We ran r²SCAN on AuPd2Sr3 (space group Cmmm) and found that its mean Bader charge (Sr) is 1.32 e, its mean Bader charge (Pd) is -1.35 e and its mean Bader charge (Au) is -1.27 e. We ran r2SCAN+U+rVV10 on AsBr6NiTl (space group P312) and found that its mean Bader charge (Tl) is 0.72 e, its mean Bader charge (Ni) is 1.03 e, its mean Bader charge (As) is 1.06 e and its mean Bader charge (Br) is -0.47 e. We ran r²SCAN on Ca2MgSi4Zn3 (space group P-4m2) and found that its mean Bader charge (Ca) is 1.41 e, its mean Bader charge (Mg) is 1.57 e, its mean Bader charge (Zn) is -0.11 e and its mean Bader charge (Si) is -1.02 e. We ran r2SCAN+U on Cl6CoCsPu (space group C2) and found that its mean Bader charge (Cs) is 0.91 e, its mean Bader charge (Co) is 1.29 e, its mean Bader charge (Pu) is 2.07 e and its mean Bader charge (Cl) is -0.71 e. We ran r²SCAN on Ru2ScV (space group Fm-3m) and found that its mean Bader charge (Sc) is 1.50 e, its mean Bader charge (V) is 1.05 e and its mean Bader charge (Ru) is -1.27 e. We ran r2SCAN+rVV10 on Ra2S3Sr (space group P-3m1) and found that its mean Bader charge (Ra) is 1.48 e, its mean Bader charge (Sr) is 1.54 e and its mean Bader charge (S) is -1.50 e. When Ba2Rh3 (space group Cmce) is calculated with r²SCAN, the mean Bader charge (Ba) is 1.13 e and the mean Bader charge (Rh) is -0.75 e. When CsGaSnTe3 (space group Cmcm) is calculated with r2SCAN+rVV10, the mean Bader charge (Cs) is 0.77 e, the mean Bader charge (Ga) is 0.64 e, the mean Bader charge (Sn) is 0.75 e and the mean Bader charge (Te) is -0.72 e. When kappa-Hf9Mo4Si is calculated with r²SCAN, the mean Bader charge (Hf) is 0.86 e, the mean Bader charge (Mo) is -1.36 e and the mean Bader charge (Si) is -2.27 e. When CaNi5 (space group Imma) is calculated with r²SCAN, the mean Bader charge (Ca) is 1.36 e and the mean Bader charge (Ni) is -0.27 e. When Ag2AuCu (space group P4mm) is calculated with r²SCAN, the mean Bader charge (Cu) is 0.25 e, the mean Bader charge (Ag) is 0.03 e and the mean Bader charge (Au) is -0.30 e. When As4Ca3Ga2 (space group C2/c) is calculated with r²SCAN, the mean Bader charge (Ca) is 1.45 e, the mean Bader charge (Ga) is 0.68 e and the mean Bader charge (As) is -1.43 e. When NaCuIn2Te4 (space group I-4) is calculated with r2SCAN+rVV10, the mean Bader charge (Na) is 0.81 e, the mean Bader charge (Cu) is 0.25 e, the mean Bader charge (In) is 0.82 e and the mean Bader charge (Te) is -0.68 e. We ran r²SCAN on PdPtSc2 (space group Fm-3m) and found that its mean Bader charge (Sc) is 1.64 e, its mean Bader charge (Pd) is -1.30 e and its mean Bader charge (Pt) is -1.99 e. When Mn3Pd6Zn (space group P-1) is calculated with r²SCAN, the mean Bader charge (Mn) is 0.86 e, the mean Bader charge (Pd) is -0.51 e and the mean Bader charge (Zn) is 0.45 e. We ran r²SCAN on Cu2LaMg (space group P6_3/mmc) and found that its mean Bader charge (La) is 1.26 e, its mean Bader charge (Mg) is 1.37 e and its mean Bader charge (Cu) is -1.32 e. We ran r²SCAN on MoNb2Ti (space group P4/mmm) and found that its mean Bader charge (Ti) is 0.80 e, its mean Bader charge (Nb) is -0.06 e and its mean Bader charge (Mo) is -0.69 e. We ran r2SCAN+rVV10 on C24H24Cl6Sb (space group P-1) and found that its mean Bader charge (C) is -0.02 e, its mean Bader charge (Sb) is 2.38 e, its mean Bader charge (H) is 0.06 e and its mean Bader charge (Cl) is -0.54 e. We ran r2SCAN+rVV10 on Ba6ClI3Sb2 (space group C2/m) and found that its mean Bader charge (Ba) is 1.27 e, its mean Bader charge (Sb) is -1.91 e, its mean Bader charge (I) is -0.94 e and its mean Bader charge (Cl) is -0.98 e. We ran r²SCAN on Mg11Rh2 (space group I-43m) and found that its mean Bader charge (Mg) is 1.21 e and its mean Bader charge (Rh) is -6.49 e. When YCo4 (space group I4/mmm) is calculated with r²SCAN, the mean Bader charge (Y) is 1.73 e and the mean Bader charge (Co) is -0.43 e. When AuGaLa2Rh (space group P2_1/m) is calculated with r²SCAN, the mean Bader charge (La) is 1.40 e, the mean Bader charge (Rh) is -1.30 e, the mean Bader charge (Au) is -1.48 e and the mean Bader charge (Ga) is -0.02 e. When Hf2Cr3Fe (space group C2/m) is calculated with r²SCAN, the mean Bader charge (Hf) is 1.20 e, the mean Bader charge (Cr) is -0.44 e and the mean Bader charge (Fe) is -1.08 e. We ran r2SCAN+rVV10 on Bi2Y6Zn (space group P-62m) and found that its mean Bader charge (Y) is 1.16 e, its mean Bader charge (Zn) is -2.64 e and its mean Bader charge (Bi) is -2.16 e. When BiNiTe (space group Pmn21) is calculated with r²SCAN, the mean Bader charge (Bi) is 0.34 e, the mean Bader charge (Ni) is -0.07 e and the mean Bader charge (Te) is -0.27 e. We ran r²SCAN on C10Rb (space group Im-3) and found that its mean Bader charge (Rb) is 0.83 e and its mean Bader charge (C) is -0.08 e. When Ba3AsOCl (space group P21/m) is calculated with r2SCAN+rVV10, the mean Bader charge (Ba) is 1.38 e, the mean Bader charge (As) is -1.83 e, the mean Bader charge (O) is -1.43 e and the mean Bader charge (Cl) is -0.87 e. When Cs2F6Os (space group I4/mmm) is calculated with r²SCAN, the mean Bader charge (Cs) is 0.94 e, the mean Bader charge (Os) is 2.29 e and the mean Bader charge (F) is -0.70 e. When La2YScO (space group P4/mmm) is calculated with r2SCAN+rVV10, the mean Bader charge (La) is 0.47 e, the mean Bader charge (Y) is 0.10 e, the mean Bader charge (Sc) is 0.43 e and the mean Bader charge (O) is -1.48 e. We ran r²SCAN on Yb3Zn11 (space group Immm) and found that its mean Bader charge (Yb) is 1.36 e and its mean Bader charge (Zn) is -0.37 e. When Y2CoP (space group P21/m) is calculated with r²SCAN, the mean Bader charge (Y) is 1.55 e, the mean Bader charge (Co) is -1.32 e and the mean Bader charge (P) is -1.79 e. We ran r²SCAN on IrNb2V (space group Ama2) and found that its mean Bader charge (Nb) is 0.76 e, its mean Bader charge (V) is 0.80 e and its mean Bader charge (Ir) is -2.31 e.